Computed values

Formula	Symmetry	Case	Method	Remark	Result
Au2IrAg3	No. 123	-	r2SCAN meta-GGA	-	density 15.05 g/cm³; mean distance to the nearest neighbour 2.795 Å; lattice constant a 2.795 Å; lattice constant c 12.85 Å; mean distance from the Ag site to its first shell of neighbours 2.931 Å
Pb5SSe4	C2/m	-	DFT-LDA	-	formation energy -0.53 eV per atom
GeSn6C	No. 156	+2.4% (0001) biaxial strain	r2SCAN meta-GGA	-	lowest optical phonon at the zone centre (negative if imaginary) 30.26 cm⁻¹
InYN2	No. 141	at the lattice parameters of ScInN2	HSE06 hybrid DFT	-	computed smallest direct gap 3.170 eV
Ir3Ru3MoW	No. 38	-	PET-OMAD-S (machine-learned potential)	-	volume 14.0 Å³ per atom
LuBaF5	No. 123	-	DFT-LDA	-	mean electron effective mass 0.65 electron masses
FeMnB2	No. 44	-	OFR2	-	formation energy -0.23 eV per atom
In3Ga2AsP4	R3m	-	r2SCAN meta-GGA	-	computed smallest direct gap 0.553 eV
AlGa3PAs3	No. 156	-2% (0001) biaxial strain	AM05	-	energy relative to the unstrained cell 10.08 meV/atom; mean in-plane stress, positive in tension -3.649 GPa
KCsTe	No. 216	-	WC	doubtful	hole mass (harmonic mean over directions) 2.139 m_e
D019 Co3W	-	[0001] axis strained uniaxially by -1%	r2SCAN meta-GGA	-	computed band gap 0.00 eV
chalcostibite CuSbS2	-	[010] axis strained uniaxially by -2.4%	HSE06 hybrid DFT	-	longest distance from Cu to its first shell of neighbours 2.327 Å; mean transverse strain 0.706 %